Calculated properties

| Compound | Symmetry | Case | Functional | Result |
|---|---|---|---|---|
| CsFH2Sr | P4/mmm, No. 123 | +3% biaxial strain in the (001) plane | r²SCAN+D3(BJ) | strain energy 6.117 meV atom⁻¹; mean in-plane stress σ_∥ (positive = tensile) 1.389 GPa |
| CdHgS3SeZn2 | Amm2, No. 38 | +2.25% biaxial strain in the (100) plane, other dimensions held | r²SCAN-L | strain energy 9.475 meV atom⁻¹; mean in-plane stress σ_∥ (positive = tensile) 2.953 GPa |
| FI2Y | P63/mmc, No. 194 | -3% biaxial strain in the (11-20) plane | vdW-DF | strain energy 8.303 meV atom⁻¹; mean in-plane stress σ_∥ (positive = tensile) -1.588 GPa |
| cubic pyrochlore Ca2O7Ta2 | - | -4.5% uniaxial strain along [111] | r2SCAN meta-GGA | strain energy 24.12 meV atom⁻¹; uniaxial stress (+ tensile, − compressive) -13.22 GPa |
| In2Se4Zn | P-42m, No. 111 | +2% biaxial strain in the (001) plane, other dimensions held | vdW-DF3-opt1 | strain energy 4.861 meV atom⁻¹; mean in-plane stress σ_∥ (positive = tensile) 1.603 GPa |
| Ni4PdSc | F-43m, No. 216 | +3% uniaxial strain along [110], other dimensions held | SevenNet-0 (machine-learned potential) | strain energy 8.709 meV atom⁻¹; uniaxial stress (+ tensile, − compressive) 6.957 GPa |
| MgScCu4 | F-43m | -1% uniaxial strain along [111] | SevenNet-l3i5 (machine-learned potential) | strain energy 0.543 meV atom⁻¹; uniaxial stress (+ tensile, − compressive) -1.186 GPa |
| Cu2ZnGeS3Te | Cm | +4.5% shear strain between [001] and [010] | GGA-PBEsol | strain energy 4.600 meV atom⁻¹; shear stress σ_s 1.637 GPa |
| MgN2Zr | R-3m, No. 166 | -3% biaxial strain in the (0001) plane | PET-OMat-S (machine-learned potential) | strain energy 32.49 meV atom⁻¹; mean in-plane stress σ_∥ (positive = tensile) -15.56 GPa |
| delafossite AgInO2 | R-3m | +2% uniaxial strain along [11-20], other dimensions held | r2SCAN meta-GGA | strain energy 2.980 meV atom⁻¹; uniaxial stress (+ tensile, − compressive) 3.420 GPa |
| InN3ScY | I4mm, No. 107 | -0.8% biaxial strain in the (001) plane | DFT-LDA | strain energy 1.731 meV atom⁻¹; mean in-plane stress σ_∥ (positive = tensile) -2.804 GPa |
| BaSrTe2 | R-3m, No. 166 | +3% uniaxial strain along [11-20] | PBEsol+D3 | strain energy 3.982 meV atom⁻¹; uniaxial stress (+ tensile, − compressive) 1.146 GPa |
| HfO4Sn | Cmmm, No. 65 | +1% biaxial strain in the (001) plane, other dimensions held | SevenNet-0 (machine-learned potential) | strain energy 2.937 meV atom⁻¹; mean in-plane stress σ_∥ (positive = tensile) 3.610 GPa |
| ZrS2Br2 | C2/m | -1% biaxial strain in the (001) plane | r²SCAN+D3(BJ)-ATM | strain energy 1.456 meV atom⁻¹; mean in-plane stress σ_∥ (positive = tensile) -0.886 GPa |
| CGe3Si2 | P3m1, No. 156 | -0.5% biaxial strain in the (10-10) plane | HISS | strain energy 0.691 meV atom⁻¹; mean in-plane stress σ_∥ (positive = tensile) -1.272 GPa |
| AuNiSn | I4/mmm, No. 139 | -1.5% uniaxial strain along [100] | SevenNet-0 (machine-learned potential) | strain energy 1.036 meV atom⁻¹; uniaxial stress (+ tensile, − compressive) -1.257 GPa |
| Ge3Si5 | P-4m2 | +3.6% biaxial strain in the (110) plane, other dimensions held | rev-vdW-DF2 | strain energy 29.80 meV atom⁻¹; mean in-plane stress σ_∥ (positive = tensile) 5.701 GPa |
| CdHgSTe | R3m | -2.4% biaxial strain in the (10-10) plane | r2SCAN meta-GGA | strain energy 6.972 meV atom⁻¹; mean in-plane stress σ_∥ (positive = tensile) -1.561 GPa |
| As2Ga7P3Sb2 | R3m, No. 160 | +1.2% shear strain between [11-20] and [0001] | GGA-PBEsol | strain energy 0.374 meV atom⁻¹; shear stress σ_s 0.432 GPa |
| CsCl-type KH | Pm-3m | +2.4% biaxial strain in the (001) plane | DFT-LDA | strain energy 3.669 meV atom⁻¹; mean in-plane stress σ_∥ (positive = tensile) 1.372 GPa |
| GaIn2N3 | P-3m1, No. 164 | +0.75% uniaxial strain along [0001] | GFN1-xTB (tight binding) | strain energy 0.295 meV atom⁻¹; uniaxial stress (+ tensile, − compressive) 0.912 GPa |
| wurtzite BeTe | P63mc, No. 186 | +2.4% biaxial strain in the (0001) plane, other dimensions held | GGA-PBEsol | strain energy 10.95 meV atom⁻¹; mean in-plane stress σ_∥ (positive = tensile) 3.357 GPa |
| Al3As5Ga2 | Cm, No. 8 | -0.8% uniaxial strain along [100] | DFT-LDA | strain energy 0.581 meV atom⁻¹; uniaxial stress (+ tensile, − compressive) -1.046 GPa |
| Be4CdS2Se3 | Imm2, No. 44 | +1.5% uniaxial strain along [010] | DFT-LDA | strain energy 1.361 meV atom⁻¹; uniaxial stress (+ tensile, − compressive) 1.749 GPa |